We ran HISS on an As vacancy with added O near the interface of Al2O3 on In0.5Ga0.5As(001) terminated by arsenic (1.1 Å inside the In0.5Ga0.5As from interface 1, where its top As-terminated (001) surface meets Al2O3) (remark: one site in one model; not checked against measurements) and found that its binding energy of O relative to a free O atom (positive if bound), charge state +1 before and after binding is 6.23 eV, its binding energy of O relative to a free O atom (positive if bound), charge state 0 before and after binding is 6.15 eV and its O BE w.r.t. isolated atom (Fermi level at In0.5Ga0.5As VB maximum, positive = bound) is 5.45 eV.
When a Si dangling bond (backed by two Si and one O) with added O near the interface of HfSiO4 on Si(001) (distance from interface 2 0.6 Å, within Si, underside (001) face adjoining HfSiO4) is calculated with HISS (remark: one site in one model; a nearby site is lower; a lower state of another sort isn't counted; the site was built around H, so may be tight; a lower structure may be missing; the passivant also bonds to other atoms; includes a wider rearrangement of the stack; not checked against measurements), the binding energy of O relative to a free O atom (positive if bound), charge state -1 before and after binding is 8.51 eV.